{"compound": "melt-quenched amorphous InGaZnO4 (quench rate 270 K/ps)", "system": "In atom (neighbours O at 2.09, 2.12, 2.21, 2.26 and 2.27 Å; nearest metal Ga at 2.93 Å; 2.42 Å from the defect) at an O vacancy holding one H (charge 0; as H on metal; the missing O was bonded to 1 In, 1 Ga and 2 Zn; nearest metals Ga at 1.8 Å, Zn at 2.1 Å, In at 2.4 Å, Zn at 2.6 Å and Ga at 2.6 Å)", "method": "r2SCAN meta-GGA", "remark": "not checked against measurements; a learned potential made the glass; this method's Ga and In couplings were 30 to 70% too small in two measured radicals; the isotropic part lacks core polarization; this form is never the stable one in HSE06", "isotropic hyperfine constant A_iso of ¹¹⁵In [MHz]": 1579, "principal value of A(¹¹⁵In) with the smallest magnitude [MHz]": 1502, "middle eigenvalue of the In-115 hyperfine matrix (ordered by magnitude) [MHz]": 1507, "A_max(¹¹⁵In) (hyperfine principal value of largest magnitude) [MHz]": 1728}